- NH2 adsorbed on Si-terminated TaSi2(10-12) precovered with 7.9 N per nm², A = 1.53 nm²: rev-vdW-DF2 (remark: the surface itself rearranges; the search may have missed a lower arrangement of the layer; may include a further rebuilding of the surface) shortest N-Si distance (adsorbate N, surface Si) 1.82 angstrom, length of the N–H bond in the adsorbed state 1.03 angstrom
- SiCl3N(C(CH3)(NCH3))(CH3)* on NiSi(010), Ni/Si termination, axis setting b < a < c: rev-vdW-DF2 (remark: a lower, chelated state may have been missed) shortest N-Si distance (adsorbate N, surface Si) 1.76 angstrom, shortest C-Si distance (adsorbate C, surface Si) 2.02 angstrom, shortest Cl-Ni distance (adsorbate Cl, surface Ni) 2.58 angstrom, r_max(C–N), adsorbate-internal bonds 1.53 angstrom, d(C–C) in the adsorbate 1.53 angstrom, length of the N–Si bond in the adsorbed state 1.71 angstrom